Computed values

the Boltzmann equation for a metal (r²SCAN, scaled by Ziman's formula, with PBEsol's spin-orbit correction) predicts that tetragonal Al2Mg2Ac [I4/mmm] (spin-orbit: if heavy) has a Ziman resistivity ρe-ph at T = 77 K (r²SCAN plus SOC correction, if any) of 2.69 micro-ohm cm. the Boltzmann equation for a metal (r²SCAN, scaled by Ziman's formula, with PBEsol's spin-orbit correction) gives hexagonal BeHf4B7 [P-6m2] (spin-orbit: if heavy) a Ziman resistivity ρe-ph at T = 77 K (r²SCAN plus SOC correction, if any) of 0.60 micro-ohm cm. the Boltzmann equation for a metal (r²SCAN, scaled by Ziman's formula, with PBEsol's spin-orbit correction) predicts that rhombohedral La2AsTe [R-3m] (spin-orbit: if heavy) has a Ziman resistivity ρe-ph at T = 77 K (r²SCAN plus SOC correction, if any) of 5.44 micro-ohm cm. the Boltzmann equation for a metal (r²SCAN, scaled by Ziman's formula, with PBEsol's spin-orbit correction) gives tetragonal GaTh4LaAs4 [I4/m] (spin-orbit: if heavy) a Ziman resistivity ρe-ph at T = 77 K (r²SCAN plus SOC correction, if any) of 6.19 micro-ohm cm.